Simulation summary

HSE predicts that a Si dangling bond (backed by two Si and one Ge) near the interface of HfO2/SiO2 on Si0.5Ge0.5(001) strained to Si (0.6 Å into the Si0.5Ge0.5 from interface 4, the lower (001) face of Si0.5Ge0.5 against SiO2, total charge +1, reaction: Si-H + H on an anion → bare Si + H2) (remark: one path at one site in one model; the reactants have a lower arrangement; this method missed its lab check) has an E_initial w.r.t. isolated dangling bond (q = 0) + H2(g) + hole at the Si0.5Ge0.5 VB edge of -0.26 eV.